- the gas-phase dissociative electron attachment e⁻ + CrOF → CrF⁻ + O: B2GP-PLYP-D3(BJ)//ωB97X-D3(BJ) (remark: not checked against measurements; spin-contaminated) thermochemical threshold energy at 0 K 3.99 eV
- bare Si(100), with buckled dimers (p(2×2)), surface Si atom (bonded to H and 3 Si; 0.3 Å below the adsorbate-free surface's top heavy atom) beside reacted HCl (split into Cl (on Si) and H (on Si)), coverage 0.85 per nm²: r2SCAN ΔSCF on r2SCAN+rVV10 geometries (remark: other products may be lower) core-level Si 2p3/2 binding energy (from the vacuum level of the adsorbate-free surface, calibrated to one measured line) 104.58 eV, core-level Si 2p3/2 binding-energy shift (relative to the substrate's own line) 0.34 eV, initial-state part of the Si 2p3/2 shift (relative to the substrate's own line) 0.11 eV, final-state (screening) part of the Si 2p3/2 shift (relative to the substrate's own line) 0.23 eV
- one ruthenium atom on free-standing graphene with a six-atom hole (one ring) whose 6 rim atoms are replaced by nitrogen: r2SCAN+rVV10 (remark: not checked against measurements; the atom falls into the opening, which then holds it; leaving the opening costs more) barrier to pass through the sheet from where it lands 0.00 eV
- reaction RhH(CO)4(g) + SiH4(g) → Rh(SiH3)(CO)4(g) + H2(g): PW6B95-D3(BJ)//ωB97X-D3(BJ) (remark: not checked against measurements) reaction enthalpy at 298 K -31.7 kJ/mol
- aqueous cleavage of the Si-O bond of Si(OPO(OH)2)(OSiH3)2-OSiH3 (a cluster model of SiO2) by acid hydrolysis with H3O⁺, 3 further explicit waters, etchant at 1 mol/L, associative path: LC-ωPBE-D3(BJ)/SMD//B3LYP-D4 (remark: this method missed its lab check; probably too high, as the hydronium must stay beside the bond) Gibbs energy of the reactant complex relative to the separated reactants (25 °C) 4.2 kJ/mol, Gibbs energy of the first transition state relative to the separated reactants (Si-O forms, 25 °C) 62.9 kJ/mol, Gibbs energy of the first intermediate relative to the separated reactants (adduct, 25 °C) 51.4 kJ/mol, Gibbs energy of the second transition state relative to the separated reactants (H transfer, 25 °C) 65.4 kJ/mol, Gibbs energy of the second intermediate relative to the separated reactants (adduct, 25 °C) 65.3 kJ/mol, Gibbs energy of the third transition state relative to the separated reactants (Si-O breaks and H transfer, 25 °C) 67.3 kJ/mol
- the gas-phase dissociative electron attachment e⁻ + Ti(O)H2 → Ti(O)H + H⁻: CCSD(T)//ωB97X-D3(BJ) (remark: not checked against measurements; some of this molecule's thresholds have a large triples correction) thermochemical threshold energy at 0 K 2.11 eV
- oxygen vacancy in a stack of a-Al2O3 between two TaN(001) electrodes, 8.8 Å from the electrode's outer plane at interface 2, in the amorphous Al2O3, at a site bonded to 3 Al, 8.0×10¹³ per cm²: r²SCAN (remark: one site in one model; includes another atom's leaving its site) charge state at the electrode's Fermi level 0.00 e, number of Bader electrons that the electrode gains from the defect -0.06, shortest distance across the vacancy, Al-Al 2.67 Å
- a-HfO2 slab with 6.7 surface OH per nm², reaction C4H10N* + H* → BuNH2 at a full inhibitor layer of butylamine (bound by BuNH2 + OH* → C4H10N* + H2O; 4.2 per nm²), 1.19 nm² cell: HSE06-D3(BJ)//r2SCAN+rVV10 (remark: r2SCAN+rVV10 missed its lab check on layers' densities and losses; one patch of a glass that a learned potential made) activation barrier 0.70 eV, reaction energy (to the adsorbed products) 0.13 eV, reaction energy (to the separated products) 1.03 eV, desorption energy of the gaseous product 0.90 eV
- single Mo adatom on a coherently strained W bilayer on a substrate of Ta(110): GGA-PBEsol (remark: the same calculation in r2SCAN+rVV10 missed its lab check on metal adatoms; the added element's arrangement is assumed) adsorption energy from the free atom (negative if bound) -6.094 eV
- amorphous In-Ga-Zn oxide (In:Ga:Zn = 3:1:1), H atom (of a hydroxyl; nearest O at 0.978 and 2.06 Å; its O has Zn at 1.97 Å (which has 4 O), Ga at 2.07 Å (5 O), Ga at 2.11 Å (5 O)) at an O vacancy holding two H (charge +2; as one H on metal and a hydroxyl; the missing O was bonded to 1 In and 3 Zn; nearest metals In at 2.0 Å, Zn at 2.1 Å, Zn at 2.3 Å, Zn at 2.8 Å and Zn at 3.1 Å): r²SCAN (remark: such values missed their lab check, which had only other elements; a learned potential made the glass) quadrupole coupling C_Q of ²H 0.260 MHz, field-gradient asymmetry η 0.02
- gaseous NbCl3, name: niobium trichloride: binary-encounter-Bethe (BEB) theory on Hartree-Fock orbitals with an ωB97M-V threshold (remark: not checked against measurements; Hartree-Fock's electronic state may differ from DFT's) total electron-impact ionization cross section at 70 eV 13.2 Å², total electron-impact ionization cross section at 100 eV 12.8 Å², total electron-impact ionization cross section at 200 eV 9.99 Å², total electron-impact ionization cross section at 500 eV 5.79 Å², total electron-impact ionization cross section at 1000 eV 3.49 Å²
- amorphous In-Ga-Zn oxide (In:Ga:Zn = 1:3:2), O atom (bonded to 1 In and 2 Ga; 3.37 Å from the defect) at an O vacancy holding one H (charge -1; as H on metal; the missing O was bonded to 2 In and 1 Ga; nearest metals Ga at 1.8 Å, In at 1.8 Å, In at 2.0 Å, Ga at 3.2 Å and Ga at 3.2 Å): r²SCAN (remark: not checked against measurements; a learned potential made the glass; it may ionize in a larger cell; metals trap two of the electrons, and in HSE06 such forms are almost never as stable as charge +1; without the cell's charged background, about 0.2 eV higher per unit of positive charge; with the core hole its sign may differ) initial-state O 1s binding-energy shift (relative to its element's mean in the defect-free film) 0.05 eV, initial-state O 1s binding-energy shift (relative to the same atom without the defect) -0.34 eV